Within PBEsol, ZrTi4N5 (I4/m) is found to have a density of states within about 0.2 eV of the Fermi level of 0.407 states/eV per atom.
1T-VS2 (P-3m1) (on the lattice of TiS2) was studied in r2SCAN+rVV10, where its density of states within about 0.2 eV of the Fermi level equals 0.424 states/eV per atom, its mean Fermi velocity equals 1.284 10⁵ m/s, its spin polarisation near the Fermi level equals 95.92 % and its largest spin moment on one atom equals 1.253 μB.
Fe2Pt3Ni3 (Cmmm) (at 20 GPa) was studied in PBE, where its density of states within about 0.2 eV of the Fermi level equals 0.806 states/eV per atom, its spin polarisation near the Fermi level equals -52.52 % and its largest spin moment on one atom equals 2.978 μB.
Ba2Zr2N3F3 (P4mm) was studied in PBE (remark: doubtful), where its density of states within about 0.2 eV of the Fermi level equals 0.144 states/eV per atom.
Within PBE, Fe3Ni5Zn2 (P4/mmm) (-0.75% biaxial strain in the (001) plane) is found to have a density of states within about 0.2 eV of the Fermi level of 0.596 states/eV per atom, a spin polarisation near the Fermi level of -36.77 %, a largest spin moment on one atom of 2.672 μB, an energy relative to the unstrained cell of 0.908 meV/atom and a mean in-plane stress, positive in tension of -1.504 GPa.
Bi2TiAlO6 (R3) was studied in TPSS, where its density of states within about 0.2 eV of the Fermi level equals 0.313 states/eV per atom.
fluorite-type Al2Cu (ε_biax = +1% in the (111) plane) was studied in PBE, where its density of states within about 0.2 eV of the Fermi level equals 0.289 states/eV per atom, its mean Fermi velocity equals 11.24 10⁵ m/s, its energy relative to the unstrained cell equals 1.955 meV/atom and its mean in-plane stress, positive in tension equals 1.942 GPa.
Pd3In5Al (P3m1) was studied in PBEsol, where its density of states within about 0.2 eV of the Fermi level equals 0.362 states/eV per atom.
Fe2CoNiB4 (Pm) was studied in vdW-DF, where its density of states within about 0.2 eV of the Fermi level equals 0.492 states/eV per atom, its spin polarisation near the Fermi level equals -55.35 % and its largest spin moment on one atom equals 0.892 μB.
Within PBEsol, Dy2IrNi (Fm-3m) is found to have a density of states within about 0.2 eV of the Fermi level of 4.329 states/eV per atom, a mean Fermi velocity of 0.796 10⁵ m/s, a spin polarisation near the Fermi level of -89.49 % and a largest spin moment on one atom of 4.693 μB.
C15 ZrV2 (Fd-3m) was studied in SCAN, where its density of states within about 0.2 eV of the Fermi level equals 2.003 states/eV per atom.
Within r2SCAN+rVV10, Ni3Sn3Si (Cm) is found to have a density of states within about 0.2 eV of the Fermi level of 0.371 states/eV per atom.
TiMoC (P31m) was studied in PBE, where its density of states within about 0.2 eV of the Fermi level equals 0.602 states/eV per atom.
MnNi2Sb (P63/mmc) was studied in WC, where its density of states within about 0.2 eV of the Fermi level equals 0.611 states/eV per atom, its spin polarisation near the Fermi level equals -8.15 % and its largest spin moment on one atom equals 3.660 μB.
In2PSb (P3m1) was studied in LDA (remark: doubtful: the k-mesh, or the interpolation on it, may be too coarse), where its density of states within about 0.2 eV of the Fermi level equals 0.065 states/eV per atom.
Cr2AlNbSe6 (R3) (ε_biax = -0.75% in the (0001) plane) was studied in revPBE, where its density of states within about 0.2 eV of the Fermi level equals 0.286 states/eV per atom, its spin polarisation near the Fermi level equals -74.69 % and its largest spin moment on one atom equals 2.541 μB.